Simulation summary

crystal & system & method & number of nitrogen vacancies remaining & number of silicon vacancies remaining & final count of defect atoms (interstitials + shifted atoms + antisites) & number of atoms relocated to another lattice site of their own species & final PKA distance d$_{final}$ from its starting site [Å] \\
\hline
N$_4$Si$_3$ & N PKA, β-Si3N4 structure, off the threefold axes, bonded to 3 Si, 182-atom cell at 0 K, kicked along [-0.03 -0.1 0.13 1], 60° from pointing at a bonded neighbour, on a line that passes 0.3 Å from the Si atom 3.4 Å ahead, one trajectory after a recoil of 56.3 eV & r²SCAN molecular dynamics & 1 & 0.00 & 1 & 0.00 & 3.4 \\